Calculations on a (1 1 0)-oriented LuNiAl2 surface in #63 (11.1 Å film) with hybrid DFT (HSE06) yield a work function of 4.53 eV.
With PBEsol+D3, we obtain for a (1 0 0)-oriented MgHg4STe4 surface in #119 (6.8 Å film) an ionisation energy of 5.09 eV.
With DD-RSH-CAM+SOC, we obtain for Y substituting for In in InGaO3 II (1 in 6) a computed widest band gap in the vicinity of the Fermi level of 4.853 eV and a computed E_gap (HOMO-LUMO) of 4.853 eV. Experimentally, undoped InGaO3 (β-Ga2O3 type, C2/m) has a band gap of 3.3 eV (approximate).
With r2SCAN+D3(BJ), we obtain for a two-dimensional crystal of CaPS3 in #148 (4 layers) an energy of cleavage of 0.26 J/m².
Calculations on ordered In0.25Ga0.75As in #38 with PET-OMat-S+D3(BJ) (machine-learned potential) yield a formation energy from the elements of -0.16 eV per atom.
With DFT (PBEsol), we obtain for neutral interstitial H in Mg12Nd in #12 (26-atom cell) (remark: doubtful: the cells may be in different spin or electronic states, so their differences needn't come from the stated change) an electronic density of states near the Fermi level (within about 0.4 eV) of 1.096 states/eV per atom, a spin polarization near EF of 61.10 %, a net spin magnetic moment per cell of 7.794 Bohr magnetons and a maximum local spin moment of 3.276 Bohr magnetons.
With r2SCAN+D3(BJ), we obtain for a two-dimensional crystal of Hf2TiSnS8 in #12 (2 layers) an electron affinity χ of 5.80 eV.
With BEEF-vdW, we obtain for BaAu2AlSn in #67 an electronic density of states near the Fermi level (within about 0.4 eV) of 0.485 states/eV per atom.
Calculations on a neutral Ga monovacancy in GaAl3PAs3 in #156 (32-atom cell, from the pure elements) with DFT (r2SCAN) (remark: doubtful) yield a defect formation enthalpy ΔHf of 3.81 eV.
With HSE12s, we obtain for a sheet of ScInS3 a computed widest band gap in the vicinity of the Fermi level of 3.153 eV and a computed E_gap (HOMO-LUMO) of 3.153 eV.
With DFT (PBEsol), we obtain for a neutral S monovacancy (next to 1 Cu) in Ba2Cu2HfS5 in #12 (30-atom cell, from the pure elements) a defect formation enthalpy ΔHf of 3.60 eV.
Calculations on a (1 0 0)-oriented VHfTaC3 surface in #107 (9.4 Å film) with mBEEF yield an electronic density of states near the Fermi level (within about 0.2 eV) of 0.346 states/eV per atom.
With hybrid DFT (HSE06), we obtain for the (100) surface of Pt5Ag4 in I4/mmm (8.5 Å film) an electronic density of states near the Fermi level (within about 0.2 eV) of 0.489 states/eV per atom.
Calculations on Cr substituting for Ni in a sheet of Sn2NiF6 (1 in 4) with LDA+U yield a computed widest band gap in the vicinity of the Fermi level of 2.551 eV and a computed E_gap (HOMO-LUMO) of 0.000 eV.
Calculations on a neutral Hf monovacancy (site 3 of 3) in Hf3Ta3NbC7 in #1 (28-atom cell, from the pure elements) with DFT (r2SCAN) yield a defect formation enthalpy ΔHf of 6.30 eV.
Calculations on a two-dimensional crystal of OsOF3 in #63 (1 layer) with r2SCAN+D3(BJ)-ATM yield an energy of cleavage of 0.43 J/m².
Calculations on Ta7Nb7V7C13P in R3 with revTPSS yield an electronic density of states near the Fermi level (within about 0.4 eV) of 0.478 states/eV per atom.
Calculations on a (11-20)-oriented film of RbScS2 (about 10 Å thick, with Cs for the outermost Rb) with HISS yield a computed electronic band gap of 3.21 eV.
Calculations on a (0 1 0)-oriented Pb4SnS4Se surface in #8 (4.2 Å film) with r2SCAN+SOC (remark: doubtful: it includes the strain energy of another functional's geometry) yield a surface energy γ of 0.15 J/m².
Calculations on a (1 0 0)-oriented MnPdP surface in #129 (7.3 Å film) with hybrid DFT (HSE06) yield a net magnetic moment μ of 1.22 Bohr magnetons per atom.
With DFT (r2SCAN), we obtain for a (0 1 0)-oriented Zr3Co2Ga4 surface in #12 (8.1 Å film) a surface energy γ of 2.00 J/m².
With DFT (PBEsol), we obtain for Sr2CaV2O7 in #38 an electronic density of states near the Fermi level (within about 0.4 eV) of 0.293 states/eV per atom.
With r2SCAN+SOC, we obtain for the (10-11) surface of Sb3Te2 in R-3m (10.9 Å film) a work function of 4.83 eV.
With vdW-DF3-opt2, we obtain for SnW2MoS8 in #187 a computed E_gap (HOMO-LUMO) of 0.000 eV.